GaAl2As3 (space group Imm2), (100) facet, t_film = 6.1 Å
functional: PBE+D3(BJ)
electron affinity: 4.9 eV